Computed values

VMoSi, (10-10) film, about 12 Å thick (on the ordered crystal's own axes)
functional: DFT-HSE06
work function Φ: 4.60 eV